r2SCAN+U predicts that CaMn3(P2O7)2 (P21/c) has a rigidity modulus of 43 GPa and a Young's modulus of elasticity of 111 GPa.
DFT-r2SCAN gives Ho2Ir3Ga9 (Cmcm) a rigidity modulus of 78 GPa and a Young's modulus of elasticity of 197 GPa.
DFT-r2SCAN predicts that scandium iron rhodium boride (Sc₂FeRh₅B₂) (P4/mbm, #127) has a rigidity modulus of 103 GPa and a Young's modulus of elasticity of 266 GPa.
DFT-r2SCAN predicts that Hf₁₅SiO₃₂ (P1, #1) has a rigidity modulus of 76 GPa and a Young's modulus of elasticity of 200 GPa.
DFT-r2SCAN predicts that Cu₂CdGeTe₃Se (Cm, #8) has a rigidity modulus of 23 GPa and a Young's modulus of elasticity of 61 GPa.
r2SCAN+U predicts that copper nickel manganese oxide (Cu₂NiMnO₄) (P2/m, #10) has a rigidity modulus of 57 GPa and a Young's modulus of elasticity of 153 GPa.
DFT-r2SCAN gives Ag2ZnSiS4 (I-42m) a rigidity modulus of 22 GPa and a Young's modulus of elasticity of 59 GPa.
DFT-r2SCAN gives scandium gallium nitride (Sc₆Ga₂N) (Fm3̄m, #225) a rigidity modulus of 48 GPa and a Young's modulus of elasticity of 122 GPa.
r2SCAN+rVV10 predicts that yttrium indium sulfide (Y₃In₅S₁₂) (P2₁/m, #11) has a rigidity modulus of 28 GPa and a Young's modulus of elasticity of 75 GPa.
DFT-r2SCAN gives Th2Zr2N3 (C2/m) a rigidity modulus of 89 GPa and a Young's modulus of elasticity of 227 GPa.
DFT-r2SCAN predicts that hafnium titanium carbide (HfTi₂C₃) (P3̄m1, #164) has a rigidity modulus of 189 GPa and a Young's modulus of elasticity of 453 GPa.
DFT-PBEsol gives WC-type TaN a rigidity modulus of 256 GPa and a Young's modulus of elasticity of 622 GPa. Experimentally, TaN (hexagonal) has a Young's modulus of 590 GPa.
DFT-r2SCAN predicts that Ba2SmNbO6 (Fm-3m) has a rigidity modulus of 74 GPa and a Young's modulus of elasticity of 190 GPa.
r2SCAN+rVV10 predicts that CaEu2Zn (P4/mmm) has a rigidity modulus of 16 GPa and a Young's modulus of elasticity of 38 GPa.
DFT-r2SCAN predicts that intermetallic ErZn₁₂ (I4/mmm, #139) has a rigidity modulus of 62 GPa and a Young's modulus of elasticity of 154 GPa.
r2SCAN+rVV10 predicts that Cu₁₆Mg₈PtGe₇Te₃₂ (I4̄2m, #121) has a rigidity modulus of 17 GPa and a Young's modulus of elasticity of 46 GPa.